DFT results

With DFT (PBE), we obtain for SnC [R3m] (-1.5% (0001) biaxial strain) a mean electron mass of 0.08 electron masses.